Computed values

Compound	Space group	Case	Theory	Remark	Result
monoclinic O2Zr	-	iridium substituting for zirconium, charge +3, spin 2, about C1 symmetry, nucleus: O with 1 Ir at 1.86 Å and 2 Zr at 2.20 to 2.26 Å, 1.86 Å from the atom with the most spin	hybrid DFT (HSE06)	-	a_iso(¹⁷O) -6.52 MHz; ¹⁷O anisotropic hfi parameter (A∥ − a)/2 6.59 MHz; ¹⁷O quadrupolar coupling constant C_Q -5.08 MHz; η_Q 0.13; Voronoi atomic spin population ρ 0.302 electrons; s contribution to the site's PAW-sphere spin magnetisation 0.005 electrons
monoclinic HfO2	#14	calcium–nitrogen complex (Ca_Hf–N_O), charge +2, spin 1/2, on the O site with 3 Hf at a mean 2.08 Å, about C1 symmetry, nucleus: O with 1 N at 1.36 Å, 2 Hf at 2.12 to 2.40 Å and 1 Ca at 2.29 Å, 1.36 Å from the atom with the most spin	r2SCAN on HSE06 geometries	in a test radical the isotropic part was over 25% off the all-electron value	a_iso(¹⁷O) -21.0 MHz; ¹⁷O anisotropic hfi parameter (A∥ − a)/2 -22.5 MHz
α-Al2O3	R-3c	C on Al's site next to Ca on Al's site, charge -1, spin 1/2, about C1 symmetry, nucleus: O with 3 Al at 1.78 to 1.85 Å, 2.48 Å from the atom with the most spin	r2SCAN on HSE06 geometries	in a test radical the isotropic part was over 25% off the all-electron value	a_iso(¹⁷O) -17.7 MHz; ¹⁷O anisotropic hfi parameter (A∥ − a)/2 -5.00 MHz
hafnon (HfO4Si)	-	vanadium substituting for hafnium, charge -1, spin 1, about Cs symmetry, nucleus: O with 1 Si at 1.62 Å, 1 V at 2.10 Å and 1 Hf at 2.22 Å, 2.1 Å from the atom with the most spin, mean of 2 alike	hybrid DFT (HSE06)	-	a_iso(¹⁷O) 3.35 MHz; ¹⁷O anisotropic hfi parameter (A∥ − a)/2 -0.93 MHz; Voronoi atomic spin population ρ 0.010 electrons; s contribution to the site's PAW-sphere spin magnetisation -0.001 electrons; N_p↑ − N_p↓ in the atom's PAW sphere -0.003 electrons
MgO	-	gallium–scandium complex (Ga_Mg–Sc_Mg), charge -1, spin 1/2, about C2v symmetry, nucleus: O with 5 Mg at 2.03 to 2.13 Å and 1 Sc at 2.20 Å, 2.2 Å from the atom with the most spin, mean of 2 alike	hybrid DFT (HSE06)	-	a_iso(¹⁷O) -1.66 MHz; ¹⁷O anisotropic hfi parameter (A∥ − a)/2 -4.71 MHz; Voronoi atomic spin population ρ 0.040 electrons; N_p↑ − N_p↓ in the atom's PAW sphere 0.013 electrons
HfZrO4	Pc	Al on Hf's site next to La on Zr's site, polar orthorhombic phase, Hf and Zr in alternate (001) planes, charge -1, spin 1/2, about C1 symmetry, nucleus: O with 2 Zr at 2.04 to 2.17 Å and 1 Hf at 2.13 Å, 4.57 Å from the atom with the most spin	DD-PBE0 on HSE06 geometries	this charge is never the stable one	a_iso(¹⁷O) -5.96 MHz; ¹⁷O anisotropic hfi parameter (A∥ − a)/2 -5.74 MHz; ¹⁷O quadrupolar coupling constant C_Q 1.33 MHz; Voronoi atomic spin population ρ 0.033 electrons
bixbyite O3Y2	-	silicon–hydrogen complex (Si_Y–H_i), charge +1, spin 1/2, on the Y site with 6 O at a mean 2.28 Å, about C1 symmetry, nucleus: O with 1 Si at 1.67 Å and 3 Y at 2.36 to 2.54 Å, 1.67 Å from the atom with the most spin	DD-PBE0 on HSE06 geometries	this charge is never the stable one	a_iso(¹⁷O) -53.3 MHz; ¹⁷O anisotropic hfi parameter (A∥ − a)/2 -10.4 MHz; ¹⁷O quadrupolar coupling constant C_Q -3.08 MHz; Voronoi atomic spin population ρ 0.065 electrons
low quartz (O2Si)	-	aluminum–zirconium complex (Al_Si–Zr_Si), charge 0, spin 1/2, about C1 symmetry, nucleus: O with 1 Si at 1.61 Å and 1 Al at 1.73 Å, 2.39 Å from the atom with the most spin	hybrid DFT (HSE06)	HSE06, which gave the structure, may spread the hole too far	a_iso(¹⁷O) -34.0 MHz; ¹⁷O anisotropic hfi parameter (A∥ − a)/2 -39.9 MHz; ¹⁷O quadrupolar coupling constant C_Q 3.46 MHz; η_Q 0.66; Voronoi atomic spin population ρ 0.235 electrons; s contribution to the site's PAW-sphere spin magnetisation 0.006 electrons